DFT results

DFT-PBEsol predicts that the Si$_{Ge}$ defect (site 1 of 3) in Fe$_6$TiGe$_6$ (No. 191) (16.7% Si doping) has an electronic DOS in a window of about ±0.4 eV centered on the Fermi energy of 0.958 states/eV per atom, a spin polarisation of the electronic states near the Fermi level of -30.72 %, a total spin moment per cell of 8.751 Bohr magnetons and a maximum spin magnetic moment on a single atom of 1.486 Bohr magnetons.
DFT (LDA) predicts that Sn$_2$SiGeO$_8$ (No. 1) has an average volume per atom of 13 A^3/atom.
DFT-PBEsol gives the Te$_{As}$ defect in In$_3$P$_2$As (No. 119) (substituted fraction x = 1/5) a cell length a of 4.237 Å, a unit-cell parameter c of 18.04 Å, an average bond length at the dopant site (4 nearest neighbors) of 2.860 Å and a lattice volume change on a per-atom basis of 2.593 %.
DFT-PBEsol gives a film with its surfaces parallel to the (111) planes of Ni$_3$Cu (roughly 8 Å in thickness, outermost Cu sites occupied by Ag) an E$_{vac}$ − E$_F$ of 5.1 eV.
DFT-r2SCAN gives the neutral V$_{Ni}$ defect (14-fold site) in Ni$_{20}$B$_6$Sn$_3$ (No. 225) (periodic cell with 29 atoms) (remark: doubtful) a total spin moment per cell of 0.008 Bohr magnetons.
rev-vdW-DF2 predicts that SnZrS$_4$ (No. 12) has a mean spacing of neighbouring layers of 5.822 Å.
DFT-PBE gives the Sb$_{Si}$ defect (6-fold site) in ordered Ge$_{1.5}$Si$_{1.5}$N$_4$ (No. 44) (substituted fraction x = 1/6) a cell length a of 5.804 Å, a unit cell dimension b of 5.777 Å, a unit-cell parameter c of 8.191 Å, an average bond length at the dopant site (6 nearest neighbors) of 2.102 Å and a lattice volume change on a per-atom basis of 5.317 %.
DFT-PBEsol gives the neutral C$_{i}$ defect in Ru$_3$LuC (No. 65) (+2.4% biaxial strain in the (110) plane of the ordered structure, 30-atom supercell) an electronic DOS in a window of about ±0.4 eV centered on the Fermi energy of 0.530 states/eV per atom.